Computed values

With HISS, we obtain for a (11-20)-oriented surface of Ba2CdZnO2S2 (space group P3m1, #156) (8.2-Å-thick slab) a CBM depth below vacuum of 1.60 eV. With DFT (LDA), we obtain for Sn7GeTe8 (space group Cm, #8) (remark: doubtful: it includes the strain energy of another functional's geometry) a SnTe–GeTe mixing energy (Pnma endmembers as reference) of 11.51 meV per atom. With rev-vdW-DF2, we obtain for Y4GeBiSe2 (space group P2/m, #10) a DOS near EF (about ±0.4 eV) of 0.287 states/eV per atom. Calculations on an Ir-on-Co substitution (next to 8 Si) in MoCo3Si5 (space group I-4m2, #119) (substituted fraction x = 1/12) with r2SCAN+rVV10 (remark: doubtful: it includes the strain energy of another functional's geometry) yield a substitution energy E_sub of -0.28 eV.